{"formula": "WN2", "sg": "P-6m2", "case": "(11-20) surface, 4.3 Å film", "xc": "PBEsol", "work function [eV]": 3.80}